An O atom (bonded to 2 In, 1 Ga and 1 Zn at 1.87 to 2.46 Å) in amorphous In-Ga-Zn oxide (In:Ga:Zn = 10:1:1) (defect-free, quenched sample 1) was studied in DFT (r2SCAN) (remark: such values missed their lab check; a learned potential made the glass), where its quadrupole coupling C_Q of ¹⁷O equals 3.48 MHz and its field-gradient asymmetry η equals 0.49.
Within transition-state theory on r2SCAN+rVV10, the reaction [C5H7O2]* + Mo(C6H6)2 → [C5H7O2]Mo(C6H6)* + C6H6 at a full inhibitor layer of acetylacetone (enol) (bound by Hacac → C5H7O2* + ½ H2; 3.4 per nm²) on clean (100) surface of TiN (at a gas pressure of 10 Pa, in a 1.78 nm² simulation cell) (remark: not checked against measurements; a higher saddle may lie on the way; a spectator ligand has slipped on or left its metal; a structure isn't fully relaxed; an unconfirmed saddle; with estimated vibrations) is found to have a log10 of the reaction probability per collision (250 °C) of -37.0.